Calculated properties

Within r²SCAN+rVV10, the band of the bend of CH bonded to two C and Hf (mixed with the C-C stretch of CH bonded to two C and Hf; the 3rd highest in wavenumber of 6 such; 4 modes per cell) at the reacting site after the step O-H* + HfCp2Me2 → O-Hf(C5H5)2Me* + CH4 on α-cristobalite SiO2(101) with 4.9 single silanols per nm² (1.6 nm² cell) (remark: such values missed their lab check in r2SCAN+rVV10; the product may have lower forms) is found to have an intensity-weighted mean harmonic frequency of 1085 cm⁻¹ and a harmonic frequency with H replaced by D of 826 cm⁻¹.